gas-phase dissociation CpH → C5H5 (SMILES [C]1=CCC=C1) + H, parent molecule: cyclopentadiene by ωB97M-V//ωB97X-D3(BJ) (remark: not checked against measurements) -> BDE(0 K) 4.96 eV